Nb8Ni (I4/mmm), (110)-oriented surface, t_film = 20.3 Å; HSE06; calculated band gap 0.00 eV
Sc5Co (C2/m), (100)-oriented surface, t_film = 20.3 Å; WC; density of states within about 0.2 eV of the Fermi level 1.415 states/eV per atom
Mg2Zn6S5Se3 (P3m1), substitutional Hg impurity at the Zn site (HgZn) (site 3 of 6), 1 out of 18; SevenNet-0 (machine-learned potential); substitution energy 1.29 eV
AgSnBi (R-3m), (11-20)-oriented surface, t_film = 9.0 Å; r²SCAN; mean distance to the nearest neighbour 2.836 Å; distance between the film's outermost nuclei 7.143 Å; shortest distance between two atoms 2.695 Å